[SevenNet-0 (machine-learned potential)] V2Hf3N5 in R-3m, No. 166 (remark: without LO-TO splitting): top optical phonon = 564 cm⁻¹
[HSE06@PBE] perovskite MgNaF3 in Pnma, No. 62: calculated band gap = 9.24 eV
[PBE+U] RbZnFeF6 in Imma: energy of formation = -2.78 eV per atom
[r²SCAN] Pb2CdTe3 in P-3m1, No. 164: energy of formation = -0.47 eV per atom